DFT results

Crystal, Symmetry, Case, Functional, Computed bandgap energy [eV]
Rb2YScSe4, P2/m, "+2.4% uniaxial strain along [001], other dimensions held", DFT-PBEsol, 1.5
AgAlSTe, I2_12_12_1, -, HISS, 2.3